Calculated properties

transition-state theory on r2SCAN+rVV10 predicts that H2 adsorbed on a full inhibitor layer of pyrrole (bound by pyrrole → C4H4N* + ½ H2; 4.0 per nm²) on Cu(111) (clean surface) (1.48 nm² periodic slab model) (remark: this method missed its lab check on layers' densities and losses) has a log10 of the pre-exponential factor for molecular desorption in s⁻¹ at 250 °C of 12.0, a log10 of the molecular desorption rate constant in s⁻¹ at 150 °C of 12.3, a log10 of the molecular desorption rate constant in s⁻¹ at 250 °C of 12.3, a log10 of the molecular desorption rate constant in s⁻¹ at 350 °C of 12.2 and a log10 of the molecular desorption rate constant in s⁻¹ at 450 °C of 12.2.
ωB97X-D3(BJ) gives gaseous Li(Me-amd)⁺ (doublet, cation of: (N,N'-dimethylacetamidinato)lithium) a zero-point vibrational energy (ZPVE) of 3.569 eV.
rev-vdW-DF2//r2SCAN+rVV10 gives the reaction O-H* + O-MoF5* → (O)2MoF4* + HF (later ligand exchange; following O-H* + MoF6 → O-MoF5* + HF; the grafted Mo is bonded to one O and one OH of the surface) on non-crystalline InGaZnO4 with 6.9 surface OH per nm² (1.16 nm² simulation cell) (remark: r2SCAN+rVV10 missed its lab check on barriers; one patch of a glass that a learned potential made) an energy barrier of 0.92 eV, a backward barrier from the adsorbed products of 0.41 eV and an energetic span of the reaction path, desorption included (largest rise from any state to a later one) of 0.92 eV.
HSE06 ΔSCF on r2SCAN+rVV10 geometries predicts that a C atom (in a molecule with no bond to the surface; bonded to H, 2 C and Zr; one of 5 alike) of intact adsorbed ZrCp(NMe2)3 on amorphous SiO2 with a surface Si-CH3 density of 4.1 nm⁻² (adsorbed at a surface density of 0.69 × 10¹⁴ per cm²) (remark: not checked against measurements; one small patch, and a learned potential made the glass) has a core-level C 1s binding-energy shift (relative to C bonded to H, 2 C and Zr in gaseous ZrCp(NMe2)3) of -0.82 eV.
PBE0-D3(BJ)//ωB97X-D3(BJ) gives gaseous RhOBr2⁺ (triplet, cation of: dibromooxorhodium) (remark: the singlet is spin-contaminated, so the true gap is probably about twice this) a singlet energy relative to the triplet (without ZPE) of 0.15 eV.
HSE06 on r2SCAN geometries predicts that InAs (F-43m) with P on 6.25% of the As sites (1.1×10²¹ cm⁻³) (periodic array of neutral dopants, at the undoped r2SCAN+rVV10 lattice, no spin-orbit coupling) (remark: not checked against measurements) has a conduction band velocity renormalization v/v_undoped at the nominal Fermi level for one electron per dopant (corrected for Brillouin-zone folding) of 1, a retained spectral weight (unfolded conduction band, at the level for 1 electron/dopant) of 100 %, a P-derived fraction of the conduction band (CB) at the nominal Fermi level for one electron per impurity of 3.3 % and a site-projected conduction-band weight (replaced atom, before doping, at the level reached with one electron per dopant) of 3.0 %.
HSE06 ΔSCF on r2SCAN+rVV10 geometries predicts that an Al atom (bonded to 3 C, and to O of the surface) of intact adsorbed AlEt3 on bare monoclinic HfO2(-111) (coverage 0.76 per nm²) (remark: its lab check passed, but had no case like this; its calibration, in a metal, may not carry over) has an E_B(Al 2p3/2) (adsorbate-free surface E_vac = 0, calibrated to one experimental line) of 77.31 eV.
r2SCAN-D4//PBE0-D3(BJ) gives the gas-phase reaction SeH(SMe) → SeH + SMe (remark: not checked against measurements) a bond dissociation enthalpy at 298 K of 227.3 kJ mol⁻¹.
r2SCAN ΔSCF on r2SCAN+rVV10 geometries predicts that a Ru atom (in C6H8Ru; bonded to 4 C, and to O and 3 Mo of the surface) of reacted (benzene)(1,3-cyclohexadiene)ruthenium (split into C6H8Ru (on Mo and O) and C6H6 (with no bond to the surface)) on Mo(110) with half a monolayer of O adsorbed at three-fold hollows in a (2×1) pattern (adsorbed at a surface density of 0.89 × 10¹⁴ per cm²) (remark: not checked against measurements; other products may be lower; less sure for a transition metal in a compound) has a core-level Ru 3d5/2 binding-energy shift (relative to Ru bonded to 10 C in gaseous Ru(C6H6)(chd), after adding the adsorbate-free surface's work function) of -0.64 eV, an initial-state part of the Ru 3d5/2 shift (relative to Ru bonded to 10 C in gaseous Ru(C6H6)(chd), after adding the adsorbate-free surface's work function) of 1.94 eV and a final-state (screening) part of the Ru 3d5/2 shift (relative to Ru bonded to 10 C in gaseous Ru(C6H6)(chd), after adding the adsorbate-free surface's work function) of -2.58 eV.
r2SCAN+rVV10 gives the band of the twist of SiH2 bonded to Ge and Si (mixed with the rock of SiH3 bonded to Si; one mode per cell) at the reacting site after the step Si2H6(g) → Si2H5* + H* (at neighbouring atoms of two dimers in one row (bare Si and bare Ge)) on adsorbate-free Si(001)-(2x1) (slab model with a cell area of 2.4 nm²) (remark: the product may have lower forms) a band composition (share of the assigned motion) of 60 %.
r2SCAN meta-GGA predicts that an O atom (bonded to 2 In and 2 Ga at 2.00 to 2.24 Å) in amorphous In-Ga-Zn oxide (In:Ga:Zn = 2:3:1) (defect-free, quenched sample 2) (remark: such values missed their lab check; a learned potential made the glass; the sign means little, as η is near 1) has an oxygen-17 quadrupolar coupling C_Q of 2.04 MHz and an asymmetry η_Q of the quadrupole coupling tensor of 0.92.
HSE06 hybrid DFT gives interstitial N in β-gallia (charge 0, spin 1/2, about C1 symmetry, nucleus: Ga with 3 O at 1.82 to 1.84 Å and 1 N at 1.89 Å, 1.89 Å from the atom with the most spin) a C_Q(⁶⁹Ga) of -21.2 MHz, an asymmetry of the EFG tensor of 0.56, an integrated spin magnetization in the atom's Voronoi volume of 0.006 electrons, a s contribution to the site's PAW-sphere spin magnetisation of -0.004 electrons, an integrated p spin density inside the atomic PAW sphere of -0.003 electrons and an atomic d spin population ρ_d (PAW sphere) of 0.008 electrons.
PBEsol ΔSCF on r2SCAN geometries gives a complex of substitutional As and substitutional As in germanium (at the measured lattice, charge 0, atom: Ge with 3 Ge at 2.44 to 2.46 Å and 1 As at 2.47 Å, 2.5 Å from the defect) (remark: such values missed their lab check; one k-point can split like atoms by about 0.3 eV) a Ge 2p core-electron binding energy shift (ΔCEBE) relative to the pristine lattice of 0.11 eV.
HSE06 on r2SCAN+rVV10 geometries gives an antiparallel bilayer of GaS on H-MoTe2 in AbA BaaB stacking (stacking order: bottom → top, anions: uppercase, in-plane lattices: strained to match) (remark: not checked against measurements) a computed E_gap of 1.5 eV.
ωB97M-V//ωB97X-D3(BJ) gives the reactant complex of the gas-phase oxidative addition Rh(C2H4)Cp + CH4 → RhH(C2H4)(CH3)Cp (in the singlet electronic state) (remark: not checked against measurements) a H_rel (298 K, separated reactants as zero) of -32.0 kJ mol⁻¹.
r2SCAN+rVV10 predicts that NaCl-type GaN with 8.33% Ca and 8.33% Ge substitution on the cation sublattice (stress-free, Ga40Ca4Ge4N48 SQS supercell, one configuration) has a Q_Bader(Ga), mean of 1.72 e, a Q_Bader(Ge), mean of 2.08 e, a Q_Bader(Ca), mean of 1.44 e and a Q_Bader(N), mean of -1.73 e.
B2GP-PLYP-D3(BJ)//ωB97X-D3(BJ) predicts that gaseous ZrI3 (name: zirconium triiodide) (remark: not checked against measurements; a ground state's spin is unsure) has an adiabatic electron affinity of 1.67 eV.
rev-vdW-DF2//r2SCAN+rVV10 gives acetic acid adsorbed on clean (100) surface of TiN (1.16 nm² periodic slab model) (remark: not checked against measurements; its electronic state is in doubt) an adsorption energy of the intact molecule, negative when bound of -1.04 eV.
PBE0-D3(BJ)/SMD//B3LYP-D4 with no outer waters gives the ligand substitution [Ga(H2O)6]³⁺ + S2O3²⁻ → [Ga(S2O3)(H2O)5]⁺ + H2O in water (ligand, in any protonation state: thiosulfate) (remark: the same calculation in ωB97M-V/SMD missed its lab check; the method's mean absolute error on like measurements is 8.8 log units) a log₁₀ K_bind (25 °C) of 18.7.
r2SCAN on HSE06 geometries predicts that As substituting for Ga in gallium(III) nitride (charge +1, spin 1/2, about C3v symmetry, nucleus: N with 1 As at 1.91 Å and 3 Ga at 1.99 to 2.01 Å, 3.36 Å from the atom with the most spin, mean of 3 alike) (remark: this charge is never the stable one; in a test radical the isotropic part was over 25% off the all-electron value) has a ¹⁴N Fermi contact hyperfine constant of 51.4 MHz and a ¹⁴N dipolar HFCC A_dip (A∥ = A_iso + 2A_dip) of 5.25 MHz.
detailed balance with unit sticking on r2SCAN+rVV10//rev-vdW-DF2 predicts that RhCl(CO)2* on the Si-terminated RhSi(011) surface (MnP structure type, axes b < a < c) (remark: the same calculation in rev-vdW-DF2 missed its lab check on binding energies) has a log10(k_d/s⁻¹) for desorption at 200 °C of -21.8, a log10(k_d/s⁻¹) for desorption at 300 °C of -14.8 and a log10(k_d/s⁻¹) for desorption at 400 °C of -10.0.
DFT (PBEsol) predicts that magnesium- and silicon-codoped wurtzite GaN, with 16.7% and 16.7% of cation sites occupied, respectively (stress-free, Ga32Mg8Si8N48 SQS supercell, one configuration) (remark: not checked against measurements) has a thickness-extensional coupling factor squared, k_t² of 2.4 %.
ωB97M-V//r2SCAN+rVV10 gives the reaction [C8H17S]* + Mo(CO)6 → [C8H17S]Mo(CO)5* + CO at a full inhibitor layer of 1-octanethiol (bound by OctSH + OH* → C8H17S* + H2O; 4.5 per nm²) on non-crystalline Al2O3 with 7.2 surface OH groups per square nanometer (1.11 nm² periodic slab model) (remark: not checked against measurements; a higher saddle may lie on the way; an unconfirmed saddle; one patch of a glass that a learned potential made; the slab has a lower form) a transition-state energy relative to the separated reactants of 1.97 eV and an E_a from the adsorbed state of 2.49 eV.
rev-vdW-DF2 gives atomic I adsorbed on Si-terminated C49-TiSi2(021) (axes a < c < b) a change in zero-point vibrational energy (ZPVE) upon adsorption of 0.02 eV, a total net Bader charge summed over the adsorbate atoms of -0.43 e, a ΔWF on adsorption, 1.36 nm² per adsorbate of -0.16 eV and a harmonic ν_max of the adsorbate of 128 cm^-1.